First-principles data

1. GeMn₄Os [Cmmm, no. 65]: DFT (PBEsol) (remark: doubtful: it relaxed to a cell whose proportions differ from the given one's by over 8%) net magnetic moment μ 0.2 μB per atom
2. CoGeSm [Pnma, no. 62]: DFT (PBEsol) net magnetic moment μ 1.8 μB per atom
3. Cu₄Ni₄Pt(100) surface [I4/mmm, no. 139], 7.6 Å thick film: HSE03 (remark: doubtful) net magnetic moment μ 0.5 μB per atom
4. Co2Ni3 [I4/mmm]: hybrid DFT (HSE06) (remark: doubtful: the cells may be in different spin or electronic states, so their differences needn't come from the stated change) net magnetic moment μ 1.2 μB per atom
5. AuNiPd₂(101̄0) surface [R3̄m, no. 166], 4.0 Å thick film: DFT (r2SCAN) net magnetic moment μ 0.4 μB per atom
6. KMnCl3 [P21/m], (010) surface, 7.8 Å film: DFT (r2SCAN) (remark: not the ground state) net magnetic moment μ 1.0 μB per atom
7. MnRhZr₂, (110)-oriented slab, thickness of about 11 Å, with substitution of the outermost Mn by Ti: DFT (r2SCAN) net magnetic moment μ 0.2 μB per atom
8. Cs2SrMnBr6 [P-3m1], (10-10) surface, 6.7 Å film: DFT (PBEsol) net magnetic moment μ 0.5 μB per atom
9. BaO₈Pb₃V₂ [Amm2, no. 38]: DFT (PBEsol) net magnetic moment μ 0.1 μB per atom
10. Ni₃Rh [I4/mmm, no. 139]: hybrid DFT (HSE06) (remark: doubtful: the cells may be in different spin or electronic states, so their differences needn't come from the stated change) net magnetic moment μ 1.0 μB per atom
11. AlAu₄Ti₃(100) surface [I4/mmm, no. 139], 4.4 Å thick film: DFT (r2SCAN) net magnetic moment μ 0.4 μB per atom
12. Co₄Hf₃In₄Ni₄Zr [P4̄3m, no. 215]: DFT (LDA) net magnetic moment μ 0.1 μB per atom
13. GeMn₃(0001) surface [P6₃/mmc, no. 194], 6.2 Å thick film: DFT (PBEsol) (remark: doubtful) net magnetic moment μ 0.7 μB per atom
14. Co₃Fe₂Ge(101̄0) surface [P3̄m1, no. 164], 10.3 Å thick film: DFT (PBEsol) net magnetic moment μ 1.6 μB per atom
15. CoPd [P6̄m2, no. 187]: TPSS net magnetic moment μ 1.1 μB per atom [measured: CoPd (Fm-3m): saturation moment per atom = 1.16 μB (extrapolated to 0 K and infinite field, magnetic induction)]
16. CsF₆FeGa(112̄0) surface [P312, no. 149], 10.8 Å thick film: r2SCAN+rVV10 net magnetic moment μ 0.4 μB per atom
17. Al2CoCu2 [Fmmm]: TM net magnetic moment μ 0.1 μB per atom
18. FePd4CoPt3 [Cm]: DFT (PBEsol) net magnetic moment μ 0.8 μB per atom
19. AlCuMnPt(110) surface [F4̄3m, no. 216], 10.6 Å thick film: hybrid DFT (HSE06) net magnetic moment μ 1.1 μB per atom
20. O₃VY(001) surface [Pnma, no. 62], 7.8 Å thick film: DFT (r2SCAN) net magnetic moment μ 0.4 μB per atom
21. CoPt₃(112̄0) surface [R3̄m, no. 166], 8.2 Å thick film: r2SCAN+rVV10 net magnetic moment μ 0.9 μB per atom
22. FeNi₆Pd₂(010) surface [C2/m, no. 12], 3.6 Å thick film: hybrid DFT (HSE06) net magnetic moment μ 1.1 μB per atom
23. Fe₂RhTi(110) surface [F4̄3m, no. 216], 6.2 Å thick film: DFT (PBEsol) (remark: doubtful) net magnetic moment μ 1.1 μB per atom
24. Co₂NiPd(112̄0) surface [P6̄m2, no. 187], 5.1 Å thick film: hybrid DFT (HSE06) net magnetic moment μ 1.3 μB per atom